Relaxed structures from a DFT study of In on Pd's site at the 1/2⟨110⟩ edge dislocation in Pd (Fm-3m)

They can include metastable forms and reference structures, such as a clean host or a free molecule. Learned potentials proposed many of the starting structures, and made any amorphous part.

The defect in the dipole's cell (InPd743), relaxed in PBEsol with the first 502 atoms held:
744
Lattice="42.7653 0 0 0.0709 26.8455 2.3746 0 0 9.4982" pbc="T T T"
Pd 19.952 1.072 0.744
Pd 17.099 1.223 0.717
Pd 42.672 1.163 0.729
Pd 2.759 1.301 0.702
Pd 5.615 1.403 0.681
Pd 8.49 1.445 0.675
Pd 11.375 1.429 0.677
Pd 14.242 1.353 0.69
Pd 28.56 7.422 0.691
Pd 31.296 7.415 0.692
Pd 34.032 7.45 0.688
Pd 25.825 7.469 0.686
Pd 36.768 7.527 0.678
Pd 23.094 7.56 0.677
Pd 17.703 7.836 0.699
Pd 2.09 7.926 0.721
Pd 25.638 0.809 0.789
Pd 22.799 0.926 0.769
Pd 15.075 7.994 0.783
Pd 4.701 8.055 0.832
Pd 12.482 8.064 0.921
Pd 9.889 8.043 1.013
Pd 7.291 8.064 0.969
Pd 1.243 3.424 1.444
Pd 15.761 3.484 1.424
Pd 4.111 3.552 1.403
Pd 7.01 3.616 1.367
Pd 9.948 3.619 1.358
Pd 12.875 3.589 1.381
Pd 29.904 2.946 1.537
Pd 27.099 2.981 1.532
Pd 32.707 2.965 1.535
Pd 35.514 3.035 1.523
Pd 24.288 3.066 1.517
Pd 38.33 3.146 1.502
Pd 21.464 3.19 1.493
Pd 18.623 3.336 1.463
Pd 41.16 3.28 1.475
Pd 27.237 9.691 1.487
Pd 24.538 9.759 1.493
Pd 21.853 9.876 1.502
Pd 19.187 10.027 1.525
Pd 40.721 9.968 1.505
Pd 0.616 10.122 1.538
Pd 16.535 10.191 1.566
Pd 3.267 10.27 1.586
Pd 5.924 10.349 1.65
Pd 13.882 10.313 1.624
Pd 22.004 16.691 1.582
Pd 19.348 16.853 1.617
Pd 16.674 16.993 1.633
Pd 3.171 17.056 1.639
Pd 5.872 17.128 1.643
Pd 11.281 17.143 1.644
Pd 13.982 17.092 1.639
Pd 8.577 17.154 1.645
Pd 11.226 10.348 1.686
Pd 8.577 10.352 1.699
Pd 8.475 5.786 1.98
Pd 11.438 5.781 2
Pd 14.426 5.729 2.107
Pd 5.493 5.775 2.059
Pd 39.642 5.413 2.242
Pd 20.17 5.457 2.229
Pd 42.453 5.544 2.21
Pd 17.334 5.599 2.187
Pd 2.546 5.68 2.16
Pd 25.754 5.236 2.28
Pd 28.529 5.183 2.29
Pd 31.3 5.176 2.292
Pd 34.073 5.216 2.284
Pd 22.97 5.331 2.259
Pd 36.852 5.298 2.267
Pd 23.247 12.076 2.317
Pd 20.579 12.222 2.337
Pd 4.317 26.004 2.342
Pd 12.827 26.043 2.337
Pd 7.152 26.075 2.332
Pd 9.99 26.089 2.332
Pd 17.918 12.384 2.362
Pd 1.894 12.47 2.375
Pd 15.253 12.525 2.39
Pd 4.564 12.58 2.404
Pd 7.238 12.622 2.434
Pd 9.909 12.623 2.443
Pd 12.581 12.602 2.422
Pd 20.831 19.043 2.447
Pd 4.473 19.346 2.444
Pd 15.414 19.299 2.449
Pd 7.209 19.397 2.438
Pd 9.945 19.406 2.438
Pd 12.681 19.374 2.441
Pd 24.215 25.512 2.43
Pd 21.361 25.654 2.402
Pd 18.509 25.806 2.376
Pd 1.48 25.888 2.362
Pd 15.665 25.943 2.352
Pd 18.136 19.185 2.457
Pd 9.933 1.444 3.05
Pd 21.734 7.62 3.048
Pd 38.132 7.58 3.047
Pd 40.849 7.706 3.042
Pd 21.376 0.997 3.132
Pd 18.526 1.148 3.105
Pd 41.248 1.09 3.115
Pd 1.333 1.235 3.09
Pd 15.671 1.293 3.078
Pd 4.186 1.359 3.065
Pd 7.05 1.432 3.051
Pd 12.811 1.399 3.056
Pd 27.192 7.44 3.064
Pd 29.928 7.414 3.066
Pd 32.664 7.428 3.065
Pd 24.458 7.51 3.056
Pd 35.4 7.484 3.058
Pd 0.767 7.849 3.065
Pd 19.036 7.759 3.056
Pd 16.382 7.917 3.107
Pd 3.401 8 3.143
Pd 21.947 14.417 3.14
Pd 27.057 0.769 3.169
Pd 24.219 0.863 3.154
Pd 13.777 8.047 3.224
Pd 19.286 14.579 3.166
Pd 16.62 14.729 3.186
Pd 3.207 14.797 3.197
Pd 13.942 14.833 3.203
Pd 5.89 14.87 3.212
Pd 8.575 14.893 3.223
Pd 11.259 14.882 3.219
Pd 3.027 21.535 3.233
Pd 16.91 21.475 3.249
Pd 5.805 21.612 3.218
Pd 8.577 21.646 3.212
Pd 11.348 21.633 3.215
Pd 14.124 21.575 3.226
Pd 5.997 8.076 3.279
Pd 22.554 21.204 3.323
Pd 19.713 21.346 3.279
Pd 8.589 8.047 3.383
Pd 11.187 8.053 3.356
Pd 8.476 3.621 3.733
Pd 11.417 3.611 3.74
Pd 17.194 3.412 3.819
Pd 42.581 3.352 3.835
Pd 2.674 3.493 3.799
Pd 14.322 3.546 3.776
Pd 5.555 3.595 3.758
Pd 31.305 2.949 3.912
Pd 25.695 3.018 3.901
Pd 28.502 2.957 3.91
Pd 34.11 2.994 3.905
Pd 22.878 3.124 3.88
Pd 36.921 3.086 3.888
Pd 39.743 3.211 3.863
Pd 20.046 3.261 3.853
Pd 25.887 9.719 3.865
Pd 23.193 9.812 3.871
Pd 20.518 9.949 3.886
Pd 42.053 10.044 3.894
Pd 17.86 10.109 3.918
Pd 1.941 10.2 3.935
Pd 4.595 10.321 3.991
Pd 12.553 10.34 4.032
Pd 15.209 10.262 3.968
Pd 20.678 16.774 3.976
Pd 18.014 16.927 4.001
Pd 15.33 17.049 4.011
Pd 4.52 17.098 4.015
Pd 7.224 17.146 4.019
Pd 12.632 17.124 4.016
Pd 9.929 17.153 4.02
Pd 21.264 23.466 4.046
Pd 18.42 23.614 4.015
Pd 1.553 23.69 3.998
Pd 15.594 23.741 3.99
Pd 4.367 23.796 3.978
Pd 12.782 23.831 3.973
Pd 7.174 23.86 3.968
Pd 9.977 23.872 3.967
Pd 9.901 10.349 4.076
Pd 7.252 10.355 4.055
Pd 6.989 5.788 4.382
Pd 9.954 5.783 4.352
Pd 12.933 5.767 4.423
Pd 4.006 5.738 4.491
Pd 15.892 5.67 4.529
Pd 24.363 5.279 4.645
Pd 21.572 5.391 4.62
Pd 38.245 5.352 4.63
Pd 18.758 5.527 4.585
Pd 41.043 5.477 4.601
Pd 1.108 5.613 4.563
Pd 27.142 5.204 4.661
Pd 29.914 5.174 4.666
Pd 32.686 5.19 4.664
Pd 35.461 5.252 4.652
Pd 24.585 12.019 4.683
Pd 21.912 12.145 4.7
Pd 19.249 12.303 4.723
Pd 0.562 12.397 4.736
Pd 42.824 25.82 4.747
Pd 17.086 25.878 4.738
Pd 2.899 25.951 4.726
Pd 5.735 26.046 4.71
Pd 14.246 25.999 4.718
Pd 8.571 26.089 4.706
Pd 11.409 26.073 4.708
Pd 3.228 12.533 4.763
Pd 16.587 12.46 4.75
Pd 5.901 12.609 4.794
Pd 8.574 12.625 4.817
Pd 11.244 12.617 4.81
Pd 13.917 12.572 4.78
Pd 22.162 18.965 4.8
Pd 19.489 19.117 4.83
Pd 16.778 19.246 4.829
Pd 3.105 19.305 4.824
Pd 14.048 19.342 4.819
Pd 5.841 19.377 4.815
Pd 8.577 19.406 4.812
Pd 11.313 19.395 4.813
Pd 22.787 25.58 4.791
Pd 19.934 25.73 4.764
Pd 5.615 1.403 5.43
Pd 8.49 1.445 5.424
Pd 11.375 1.429 5.426
Pd 14.242 1.353 5.44
Pd 28.56 7.422 5.44
Pd 31.296 7.415 5.441
Pd 34.032 7.45 5.437
Pd 25.825 7.469 5.435
Pd 36.768 7.527 5.427
Pd 23.094 7.56 5.426
Pd 39.493 7.641 5.417
Pd 20.381 7.686 5.423
Pd 17.703 7.836 5.448
Pd 42.196 7.776 5.423
Pd 25.638 0.809 5.538
Pd 22.799 0.926 5.518
Pd 19.952 1.072 5.493
Pd 17.099 1.223 5.466
Pd 42.672 1.163 5.478
Pd 2.759 1.301 5.452
Pd 2.09 7.926 5.47
Pd 15.075 7.994 5.532
Pd 23.279 14.343 5.501
Pd 20.617 14.498 5.528
Pd 4.701 8.055 5.581
Pd 1.869 14.739 5.564
Pd 17.954 14.658 5.551
Pd 4.548 14.841 5.579
Pd 15.282 14.788 5.569
Pd 7.233 14.886 5.593
Pd 9.917 14.891 5.597
Pd 12.601 14.864 5.586
Pd 18.308 21.413 5.638
Pd 15.515 21.529 5.611
Pd 4.417 21.579 5.599
Pd 7.191 21.635 5.588
Pd 9.963 21.645 5.587
Pd 12.735 21.609 5.594
Pd 7.291 8.064 5.718
Pd 12.482 8.064 5.67
Pd 21.126 21.276 5.673
Pd 9.889 8.043 5.763
Pd 7.01 3.616 6.116
Pd 9.948 3.619 6.107
Pd 12.875 3.589 6.13
Pd 21.464 3.19 6.242
Pd 18.623 3.336 6.212
Pd 41.16 3.28 6.225
Pd 1.243 3.424 6.193
Pd 15.761 3.484 6.173
Pd 4.111 3.552 6.153
Pd 27.237 9.691 6.236
Pd 24.538 9.759 6.242
Pd 29.904 2.946 6.286
Pd 27.099 2.981 6.281
Pd 32.707 2.965 6.284
Pd 35.514 3.035 6.272
Pd 24.288 3.066 6.266
Pd 38.33 3.146 6.251
Pd 21.853 9.876 6.251
Pd 19.187 10.027 6.274
Pd 40.721 9.968 6.254
Pd 0.616 10.122 6.287
Pd 16.535 10.191 6.316
Pd 3.267 10.27 6.336
Pd 22.004 16.691 6.331
Pd 5.771 23.834 6.346
Pd 8.575 23.873 6.341
Pd 11.379 23.858 6.343
Pd 5.924 10.349 6.399
Pd 11.226 10.348 6.435
Pd 13.882 10.313 6.373
Pd 8.577 10.352 6.448
Pd 19.348 16.853 6.366
Pd 16.674 16.993 6.382
Pd 3.171 17.056 6.388
Pd 5.872 17.128 6.392
Pd 11.281 17.143 6.393
Pd 13.982 17.092 6.388
Pd 8.577 17.154 6.395
Pd 22.693 23.391 6.439
Pd 19.839 23.541 6.404
Pd 2.961 23.748 6.362
Pd 17.005 23.681 6.376
Pd 14.187 23.792 6.355
Pd 8.475 5.786 6.729
Pd 11.438 5.781 6.749
Pd 5.493 5.775 6.808
Pd 17.334 5.599 6.937
Pd 2.546 5.68 6.909
Pd 14.426 5.729 6.856
Pd 25.754 5.236 7.029
Pd 28.529 5.183 7.039
Pd 31.3 5.176 7.041
Pd 34.073 5.216 7.034
Pd 22.97 5.331 7.008
Pd 36.852 5.298 7.016
Pd 39.642 5.413 6.991
Pd 20.17 5.457 6.978
Pd 42.453 5.544 6.959
Pd 23.247 12.076 7.066
Pd 20.579 12.222 7.086
Pd 17.918 12.384 7.111
Pd 1.894 12.47 7.124
Pd 15.253 12.525 7.139
Pd 18.509 25.806 7.125
Pd 1.48 25.888 7.111
Pd 15.665 25.943 7.102
Pd 4.317 26.004 7.091
Pd 12.827 26.043 7.086
Pd 7.152 26.075 7.082
Pd 9.99 26.089 7.081
Pd 4.564 12.58 7.153
Pd 7.238 12.622 7.183
Pd 9.909 12.623 7.192
Pd 12.581 12.602 7.171
Pd 20.831 19.043 7.196
Pd 18.136 19.185 7.206
Pd 4.473 19.346 7.193
Pd 15.414 19.299 7.198
Pd 7.209 19.397 7.187
Pd 9.945 19.406 7.187
Pd 12.681 19.374 7.19
Pd 24.215 25.512 7.179
Pd 21.361 25.654 7.152
Pd 1.333 1.235 7.839
Pd 15.671 1.293 7.827
Pd 4.186 1.359 7.814
Pd 7.05 1.432 7.799
Pd 9.933 1.444 7.799
Pd 12.811 1.399 7.805
Pd 27.192 7.44 7.813
Pd 29.928 7.414 7.815
Pd 32.664 7.428 7.814
Pd 24.458 7.51 7.805
Pd 35.4 7.484 7.807
Pd 21.734 7.62 7.797
Pd 38.132 7.58 7.796
Pd 40.849 7.706 7.791
Pd 0.767 7.849 7.814
Pd 19.036 7.759 7.804
Pd 27.057 0.769 7.918
Pd 24.219 0.863 7.903
Pd 21.376 0.997 7.88
Pd 18.526 1.148 7.854
Pd 41.248 1.09 7.864
Pd 16.382 7.917 7.856
Pd 3.401 8 7.892
Pd 21.947 14.417 7.889
Pd 19.286 14.579 7.915
Pd 16.62 14.729 7.935
Pd 3.207 14.797 7.946
Pd 13.777 8.047 7.973
Pd 5.997 8.076 8.028
Pd 13.942 14.833 7.953
Pd 5.89 14.87 7.961
Pd 8.575 14.893 7.972
Pd 11.259 14.883 7.968
Pd 19.713 21.346 8.029
Pd 3.027 21.535 7.982
Pd 16.91 21.475 7.998
Pd 5.805 21.612 7.967
Pd 8.577 21.646 7.961
Pd 11.348 21.633 7.964
Pd 14.124 21.575 7.975
Pd 8.589 8.047 8.132
Pd 11.187 8.053 8.105
Pd 22.554 21.204 8.073
Pd 2.674 3.493 8.548
Pd 14.322 3.546 8.525
Pd 5.555 3.595 8.507
Pd 8.476 3.621 8.482
Pd 11.417 3.611 8.489
Pd 22.878 3.124 8.629
Pd 36.921 3.086 8.637
Pd 39.743 3.211 8.612
Pd 20.046 3.261 8.602
Pd 17.194 3.412 8.568
Pd 42.581 3.352 8.584
Pd 25.887 9.719 8.614
Pd 23.193 9.812 8.62
Pd 20.518 9.949 8.635
Pd 42.053 10.044 8.642
Pd 31.305 2.949 8.66
Pd 25.695 3.018 8.65
Pd 28.502 2.957 8.659
Pd 34.11 2.994 8.654
Pd 17.86 10.109 8.667
Pd 1.941 10.2 8.684
Pd 4.595 10.321 8.74
Pd 15.209 10.262 8.717
Pd 20.678 16.774 8.725
Pd 18.014 16.927 8.75
Pd 1.553 23.69 8.748
Pd 15.594 23.741 8.739
Pd 4.367 23.796 8.727
Pd 12.782 23.831 8.722
Pd 7.174 23.86 8.717
Pd 9.977 23.872 8.716
Pd 9.901 10.349 8.825
Pd 12.553 10.34 8.781
Pd 7.252 10.355 8.804
Pd 15.33 17.049 8.76
Pd 4.52 17.098 8.764
Pd 7.224 17.146 8.768
Pd 12.632 17.124 8.765
Pd 9.929 17.153 8.769
Pd 21.264 23.466 8.795
Pd 18.42 23.614 8.764
Pd 6.989 5.788 9.131
Pd 9.954 5.783 9.101
Pd 4.006 5.738 9.24
Pd 12.933 5.767 9.172
Pd 18.758 5.527 9.334
Pd 1.108 5.613 9.312
Pd 15.892 5.67 9.278
Pd 27.142 5.204 9.41
Pd 29.914 5.174 9.415
Pd 32.686 5.19 9.413
Pd 24.363 5.279 9.394
Pd 35.461 5.252 9.401
Pd 21.572 5.391 9.368
Pd 38.245 5.352 9.379
Pd 41.043 5.477 9.35
Pd 24.585 12.02 9.431
Pd 21.912 12.145 9.449
Pd 19.249 12.303 9.472
Pd 0.562 12.397 9.485
Pd 3.228 12.533 9.512
Pd 16.587 12.46 9.499
Pd 5.901 12.609 9.543
Pd 13.917 12.572 9.529
Pd 22.162 18.965 9.549
Pd 22.787 25.58 9.54
Pd 19.934 25.73 9.513
Pd 42.824 25.82 9.496
Pd 17.086 25.878 9.487
Pd 2.899 25.951 9.474
Pd 5.735 26.046 9.459
Pd 14.246 25.999 9.467
Pd 8.571 26.089 9.455
Pd 11.409 26.073 9.457
Pd 8.574 12.625 9.566
Pd 11.244 12.617 9.559
Pd 19.489 19.117 9.579
Pd 16.778 19.246 9.578
Pd 3.105 19.305 9.573
Pd 14.048 19.342 9.568
Pd 5.841 19.377 9.564
Pd 8.577 19.406 9.561
Pd 11.313 19.395 9.562
Pd 39.493 7.641 10.166
Pd 20.381 7.686 10.172
Pd 42.196 7.776 10.172
Pd 23.279 14.343 10.25
Pd 20.617 14.498 10.277
Pd 1.869 14.739 10.313
Pd 17.954 14.658 10.3
Pd 4.548 14.841 10.328
Pd 15.282 14.788 10.318
Pd 7.233 14.886 10.342
Pd 9.917 14.891 10.346
Pd 12.601 14.864 10.335
Pd 4.417 21.579 10.348
Pd 7.191 21.635 10.337
Pd 9.963 21.645 10.336
Pd 12.735 21.609 10.343
Pd 21.126 21.276 10.422
Pd 18.308 21.413 10.386
Pd 15.515 21.529 10.36
Pd 2.961 23.748 11.111
Pd 17.005 23.681 11.125
Pd 5.771 23.834 11.095
Pd 14.187 23.792 11.104
Pd 8.575 23.873 11.09
Pd 11.379 23.858 11.092
Pd 22.693 23.391 11.188
Pd 19.839 23.541 11.153
Pd 28.471 0.746 0.798
Pd 31.311 0.738 0.796
Pd 34.15 0.786 0.791
Pd 36.986 0.885 0.775
Pd 39.826 1.018 0.753
Pd 29.941 9.665 1.484
Pd 32.645 9.677 1.486
Pd 35.348 9.729 1.489
Pd 38.044 9.828 1.492
Pd 24.654 16.541 1.532
Pd 27.311 16.474 1.469
Pd 35.283 16.494 1.512
Pd 37.937 16.628 1.568
Pd 40.59 16.79 1.607
Pd 0.489 16.938 1.629
Pd 28.658 18.765 2.145
Pd 31.264 18.777 2.122
In 33.886 18.784 2.217
Pd 28.609 11.934 2.285
Pd 31.292 11.927 2.283
Pd 25.925 11.977 2.3
Pd 33.978 11.956 2.295
Pd 36.661 12.029 2.308
Pd 39.333 12.162 2.322
Pd 41.997 12.318 2.346
Pd 26.072 18.763 2.269
Pd 36.5 18.827 2.359
Pd 23.476 18.882 2.39
Pd 39.135 18.983 2.434
Pd 35.699 25.477 2.435
Pd 38.553 25.601 2.411
Pd 41.401 25.746 2.385
Pd 41.807 19.131 2.458
Pd 1.746 19.255 2.454
Pd 27.07 25.414 2.453
Pd 29.942 25.386 2.458
Pd 32.833 25.403 2.452
Pd 38.406 0.949 3.14
Pd 27.287 14.212 3.08
Pd 29.958 14.197 3.061
Pd 32.629 14.201 3.074
Pd 35.305 14.243 3.104
Pd 24.614 14.281 3.112
Pd 37.975 14.359 3.128
Pd 29.891 0.734 3.173
Pd 32.731 0.753 3.169
Pd 35.568 0.829 3.159
Pd 40.637 14.515 3.153
Pd 0.535 14.669 3.178
Pd 37.333 21.156 3.347
Pd 40.195 21.291 3.293
Pd 0.239 21.425 3.26
Pd 25.467 21.078 3.411
Pd 28.451 21.038 3.514
Pd 31.401 21.047 3.534
Pd 34.371 21.085 3.48
Pd 28.639 16.47 3.817
Pd 31.289 16.472 3.811
Pd 28.589 9.674 3.859
Pd 31.293 9.668 3.859
Pd 33.997 9.698 3.862
Pd 36.698 9.774 3.865
Pd 39.385 9.895 3.871
Pd 25.983 16.496 3.876
Pd 33.947 16.468 3.867
Pd 23.329 16.61 3.933
Pd 36.608 16.556 3.919
Pd 39.262 16.71 3.963
Pd 41.92 16.868 3.995
Pd 1.828 17.002 4.01
Pd 41.488 23.557 4.025
Pd 27.008 23.223 4.131
Pd 32.86 23.229 4.14
Pd 24.125 23.32 4.087
Pd 35.784 23.294 4.098
Pd 38.643 23.412 4.059
Pd 29.928 23.209 4.153
Pd 29.972 18.778 4.489
Pd 27.375 18.754 4.572
Pd 32.575 18.761 4.552
Pd 29.951 11.93 4.656
Pd 32.635 11.937 4.663
Pd 27.267 11.951 4.666
Pd 35.32 11.984 4.677
Pd 37.998 12.092 4.689
Pd 40.666 12.24 4.707
Pd 24.782 18.809 4.711
Pd 35.192 18.773 4.684
Pd 37.803 18.905 4.771
Pd 40.457 19.06 4.827
Pd 0.387 19.197 4.834
Pd 28.504 25.39 4.832
Pd 31.387 25.388 4.829
Pd 34.27 25.431 4.819
Pd 25.641 25.456 4.819
Pd 37.132 25.539 4.802
Pd 39.979 25.673 4.773
Pd 28.624 14.202 5.442
Pd 31.294 14.198 5.439
Pd 28.473 0.744 5.547
Pd 31.312 0.735 5.545
Pd 34.15 0.784 5.539
Pd 36.985 0.883 5.524
Pd 39.826 1.018 5.503
Pd 25.95 14.238 5.471
Pd 33.968 14.209 5.469
Pd 36.64 14.294 5.492
Pd 39.306 14.436 5.515
Pd 41.967 14.594 5.541
Pd 1.635 21.484 5.62
Pd 23.998 21.133 5.734
Pd 38.774 21.22 5.689
Pd 41.603 21.361 5.65
Pd 26.961 21.046 5.845
Pd 35.88 21.098 5.767
Pd 29.924 21.038 5.904
Pd 32.882 21.044 5.881
Pd 29.941 9.666 6.233
Pd 32.645 9.677 6.235
Pd 35.349 9.729 6.238
Pd 38.044 9.83 6.241
Pd 27.313 16.475 6.218
Pd 29.964 16.472 6.18
Pd 32.617 16.469 6.206
Pd 24.655 16.542 6.281
Pd 35.278 16.504 6.266
Pd 37.934 16.63 6.316
Pd 40.587 16.792 6.356
Pd 0.487 16.939 6.379
Pd 40.067 23.484 6.417
Pd 0.14 23.627 6.386
Pd 28.466 23.208 6.521
Pd 31.4 23.21 6.52
Pd 34.329 23.237 6.489
Pd 25.564 23.261 6.485
Pd 37.212 23.342 6.455
Pd 28.669 18.767 6.893
Pd 31.268 18.772 6.878
Pd 28.609 11.935 7.033
Pd 31.293 11.928 7.032
Pd 25.925 11.977 7.048
Pd 33.978 11.952 7.046
Pd 26.08 18.763 7.017
Pd 33.88 18.754 6.97
Pd 36.66 12.032 7.058
Pd 39.334 12.162 7.071
Pd 41.998 12.319 7.095
Pd 36.494 18.828 7.095
Pd 23.478 18.883 7.138
Pd 41.402 25.747 7.134
Pd 39.12 18.984 7.184
Pd 41.797 19.131 7.208
Pd 1.744 19.255 7.204
Pd 27.071 25.414 7.203
Pd 29.947 25.381 7.205
Pd 32.834 25.399 7.196
Pd 35.699 25.474 7.185
Pd 38.554 25.601 7.162
Pd 27.286 14.212 7.829
Pd 29.957 14.196 7.81
Pd 32.629 14.2 7.825
Pd 29.893 0.733 7.921
Pd 32.732 0.754 7.918
Pd 35.567 0.829 7.908
Pd 38.405 0.947 7.888
Pd 35.305 14.246 7.855
Pd 24.613 14.281 7.861
Pd 37.976 14.358 7.878
Pd 40.638 14.515 7.902
Pd 0.535 14.669 7.927
Pd 40.192 21.291 8.043
Pd 0.238 21.425 8.009
Pd 37.333 21.15 8.096
Pd 25.47 21.077 8.161
Pd 34.381 21.058 8.193
Pd 28.451 21.037 8.264
Pd 31.395 21.043 8.267
Pd 28.588 9.673 8.608
Pd 31.293 9.665 8.608
Pd 33.998 9.697 8.611
Pd 36.698 9.772 8.613
Pd 39.386 9.893 8.619
Pd 25.983 16.495 8.624
Pd 28.64 16.47 8.568
Pd 31.289 16.468 8.56
Pd 33.946 16.478 8.605
Pd 23.329 16.61 8.682
Pd 36.608 16.557 8.667
Pd 39.259 16.711 8.713
Pd 41.918 16.868 8.743
Pd 1.828 17.002 8.758
Pd 24.126 23.32 8.836
Pd 35.769 23.28 8.847
Pd 38.638 23.41 8.809
Pd 41.487 23.557 8.775
Pd 27.01 23.224 8.881
Pd 29.934 23.208 8.901
Pd 32.869 23.222 8.878
Pd 29.969 18.777 9.246
Pd 27.372 18.754 9.321
Pd 32.573 18.767 9.265
Pd 27.266 11.949 9.414
Pd 29.949 11.922 9.404
Pd 32.634 11.934 9.411
Pd 35.32 11.984 9.426
Pd 38.001 12.085 9.436
Pd 35.187 18.774 9.395
Pd 40.667 12.238 9.456
Pd 24.782 18.808 9.459
Pd 37.796 18.904 9.528
Pd 37.125 25.533 9.547
Pd 39.977 25.673 9.522
Pd 40.453 19.06 9.575
Pd 0.386 19.196 9.581
Pd 28.508 25.389 9.58
Pd 31.393 25.385 9.577
Pd 34.268 25.43 9.568
Pd 25.641 25.455 9.567
Pd 25.949 14.238 10.22
Pd 28.622 14.198 10.191
Pd 31.288 14.185 10.185
Pd 33.966 14.214 10.211
Pd 36.646 14.283 10.238
Pd 39.308 14.433 10.264
Pd 41.968 14.594 10.29
Pd 38.769 21.219 10.441
Pd 41.602 21.359 10.399
Pd 1.634 21.483 10.369
Pd 23.998 21.132 10.483
Pd 35.87 21.102 10.512
Pd 26.962 21.045 10.595
Pd 32.851 21.067 10.609
Pd 29.927 21.042 10.656
Pd 29.964 16.469 10.929
Pd 32.612 16.458 10.95
Pd 0.139 23.626 11.134
Pd 34.322 23.24 11.245
Pd 25.564 23.261 11.233
Pd 37.208 23.343 11.201
Pd 40.066 23.483 11.164
Pd 28.466 23.21 11.27
Pd 31.393 23.222 11.279
